First-principles data

Calculations on Ge substituting for Ga in orthorhombic TaGa2SbO8 (Cmmm) (1 in every 8 substituted) with HSE06 hybrid DFT yield a calculated widest band gap in the vicinity of the Fermi level of 3.084 eV and a calculated occupied-unoccupied gap of 0.000 eV.

Calculations on As substituting for P in monoclinic TiSrP2O8 (C2/c) (1 in every 8 substituted) with mBEEF yield a calculated widest band gap in the vicinity of the Fermi level of 3.336 eV and a calculated occupied-unoccupied gap of 3.336 eV. In the lab, undoped TiSrP2O8 (phase not stated) shows an optical gap of 3.6 eV (UV absorption edge, UV-Vis absorption).

Calculations on a thin film exposing the (10-10) face of Pt2Sc3 (film thickness ~12 Å) with r2SCAN meta-GGA yield a work function Φ of 3.8 eV.

Calculations on orthorhombic W8Nb3Ta5 (Cmm2) with PET-OMAD-S (machine-learned potential) yield a bulk modulus B of 226 GPa.